DFT results

DFT (PBE) predicts that HfTi3 (Imm2) (+2.4% [100] uniaxial strain) has a DOS within ~0.2 eV of E_F of 1.107 states/eV per atom and an avg. Fermi velocity v_F of 2.580 10⁵ m/s. DFT (PBE) gives AlAuCuPt (Pmmm) (P = 9 GPa) a DOS within ~0.2 eV of E_F of 0.347 states/eV per atom.